DFT results

A neutral nitrogen vacancy (V_N) (next to 3 Mo and 1 W) in ordered W0.5Mo0.5N (P3m1) (cell size N_atoms = 36) was studied in r2SCAN meta-GGA, where its average displacement of first-nearest-neighbor atoms away from the defect site equals -0.095 Å and its greatest distance moved by any host atom equals 0.128 Å.
A neutral sulfur vacancy (V_S) in Ti2ZrSSe5 (P3m1) (cell size N_atoms = 36) was studied in PBE+D3(BJ), where its average displacement of first-nearest-neighbor atoms away from the defect site equals 0.019 Å and its greatest distance moved by any host atom equals 0.038 Å.